zincite (zinc oxide), vanadium replacing Zn, charge +1, spin 1, about C3v symmetry, nucleus: Zn with 4 O at 1.95 to 2.02 Å, 3.27 Å from the atom with the most spin, mean of 6 alike by DD-PBE0 on HSE06 geometries (remark: the isotropic part lacks core polarization) -> a_iso(⁶⁷Zn) 2.79 MHz, axial hyperfine parameter b(⁶⁷Zn) (where A∥ = a + 2b) 0.20 MHz